DFT (PBEsol) run on Rb4HCl2Br (space group P2/m, #10), under uniaxial strain of +0.5% in the [100] direction (remark: without LO-TO splitting) finished: highest-frequency Γ mode without LO–TO splitting = 435 cm-1
DFT (PBEsol) run on Ca4Mg2Te5S (space group C2/m, #12) finished: volume = 28.0 Å³ per atom
SevenNet-l3i5 (machine-learned potential) run on Ga5N4 (space group R-3m, #166) (remark: doubtful: it includes the strain energy of another functional's geometry) finished: E_form = 0.06 eV atom⁻¹
DFT (r2SCAN) run on Ba2SrS3 (space group P-3m1) finished: orientationally averaged effective hole mass (harmonic average) = 0.608 m_0
DFT (PBEsol) run on HfTi2C3 (space group P-3m1, #164), at 5 GPa finished: a-axis lattice constant = 3.645 angstrom, cell parameter along the c axis = 13.01 angstrom, mass density = 6.884 g cm⁻³, ⟨dNN⟩ = 2.092 angstrom, shortest bond length from Ti to its first coordination sphere = 2.083 angstrom, maximum distance from Ti to its first-shell neighbors = 2.194 angstrom
DFT (PBEsol) run on LaIn2BiTe2S2 (space group P2/m, #10) finished: E_form = -0.71 eV atom⁻¹
HSEsol run on HfPtO4 (space group I41md, #109), in the unit cell of GePtO4 finished: softest optical mode frequency at q = 0 (negative if unstable) = -211.1 cm-1
MVS run on BaScTe3 (space group C2/m) finished: electron effective mass = 0.56 m_0
DFT (r2SCAN) run on trirutile-type MgTa2O6, +1.6% strain along the [110] axis, no transverse cell relaxation finished: softest optical mode frequency at q = 0 (negative if unstable) = -32.70 cm-1
EAM (force field) run on Ti2AgCu (space group P4mm, #99) (remark: doubtful: it relaxed to a cell whose proportions differ from the given one's by over 8%) finished: G_Hill = 28.37 GPa, Hill Young's modulus EH = 77.54 GPa, C11 = 106.0 GPa, C12 = 84.83 GPa, C13 = 97.28 GPa, C33 = 115.4 GPa
DFT (r2SCAN) run on AgAlTe2 (space group R-3m, #166) finished: phonon-limited basal-plane resistivity at room temperature = 168.6 μΩ cm, phonon-limited electrical resistivity ρc at room temperature = 118.9 μΩ cm, total EPC strength λ = 0.666, 300 K electron mean free path = 3.148 nm
LAK run on Ba2CdWO6 (space group I4/m, #87) (remark: doubtful: it includes the strain energy of another functional's geometry) finished: E_form = -2.71 eV atom⁻¹
PET-OMat-S (machine-learned potential) run on B7N6Sb (space group R3m, #160) finished: softest optical mode frequency at q = 0 (negative if unstable) = 70.90 cm-1
optB88-vdW run on hexagonal La2O3 (space group P-3m1), -1.5% uniaxial strain along [11-20] finished: energy relative to the unstrained structure = 1.159 meV per atom, axial stress under uniaxial loading (tensile positive) = -1.585 GPa
HISS run on ZrRhCoAl (space group F-43m) (remark: not the ground state) finished: calculated energy band gap = 0.00 eV
DFT (r2SCAN) run on CaMg7Se8 (space group F-43m, #216) finished: volume = 27.3 Å³ per atom
WC run on Co3NiCu8 (space group P-3m1, #164) finished: mean density of states in a window of roughly ±0.4 eV centred on EF = 0.805 states/eV per atom, electron spin polarization in an energy window around EF = -49.58 %, max. atomic spin moment ms = 1.537 Bohr magnetons
WC run on MgHg3SeTe3 (space group R3m) (remark: doubtful: it includes the strain energy of another functional's geometry) finished: E_form = -0.34 eV atom⁻¹
DFT (r2SCAN) run on CaPtCN (space group P4/nmm), on the lattice of CaNiCN finished: mean density of states in a window of roughly ±0.2 eV centred on EF = 0.168 states/eV per atom
optB86b-vdW run on Rh2In2Sn (space group P-3m1, #164), biaxially strained by -3% in the (0001) plane finished: volume = 18.8 Å³ per atom
DFT (PBEsol) run on La2NiZn (space group Amm2, #38), at 1.5 GPa finished: volume = 23.3 Å³ per atom
PET-MAD-S 1.6 (machine-learned potential) run on VMoSi3Ge (space group Cm, #8), biaxially strained by +4.5% in the (100) plane finished: energy relative to the unstrained structure = 60.25 meV per atom, half-trace of the in-plane stress tensor (compression negative) = 15.17 GPa
hybrid DFT (HSE06) run on HfRuIrAl (space group F-43m, #216) finished: calculated minimum vertical band gap = 0.674 eV
LAK run on InScCu2O2Te2 (space group P4mm, #99) finished: mean density of states in a window of roughly ±0.2 eV centred on EF = 0.234 states/eV per atom